When the (0001) face of Mg<sub>3</sub>Au (P6<sub>3</sub>/mmc) (d<sub>slab</sub> = 17.2 Å) is calculated with LDA (remark: doubtful: it includes the strain energy of another functional's geometry), the γ<sub>surf</sub> is 1.11 J m⁻².
When a free-standing 2D crystal of Pt<sub>3</sub>Se<sub>2</sub>S<sub>4</sub> is calculated with MS2, the electron band mass is 0.38 m_0.